Simulation summary

TiGeO3 (R-3, No. 148) was studied in r2SCAN+rVV10, where its cell volume per atom equals 13.8 Å³/atom. Within r²SCAN, the (001) surface plane of ordered K0.25Na0.5Li0.25Ge0.5Si0.5 (Pnma, No. 62) is found to have an IP of 3.26 eV. Te2S5 (P2/c, No. 13) was studied in r2SCAN+rVV10, where its theoretical density equals 3.54 g cm⁻³, its energy relative to competing phases equals 59 meV atom⁻¹ and its cohesive energy equals 2.85 eV per atom. Mo3O8 (Cmmm, No. 65) was studied in r2SCAN+rVV10, where its E_f equals -2.10 eV per atom. Within r2SCAN+rVV10, BiAs (R-3m) is found to have an energy relative to competing phases of 71 meV atom⁻¹ and a total DOS at the Fermi energy of 0.08 per eV per atom. MnWSiS6 (P-1, No. 2) was studied in r2SCAN+rVV10, where its E_f equals -0.70 eV per atom. Within r²SCAN, Sc6Ni8Ru8Si7 (Fm-3m, No. 225) is found to have a cell volume per atom of 13.7 Å³/atom. Sm2Pt9Al14 (I4/mmm, No. 139) was studied in PBEsol, where its bulk modulus K equals 137 GPa. Rb3Al2(NO2)F10 (Pmm2, No. 25) was studied in r²SCAN, where its E_f equals -2.84 eV per atom. Cr2VO5 (Cm, No. 8) was studied in r2SCAN+U (remark: the magnetic order is undecided), where its magnetic moment per atom equals 0.12 Bohr magnetons per atom. Sr3VSb3 (Cmme, No. 67) was studied in r²SCAN, where its E_f equals -0.94 eV per atom. Fe7Ge (Im-3m, No. 229) was studied in r2SCAN+rVV10, where its calculated band gap Eg equals 0.00 eV.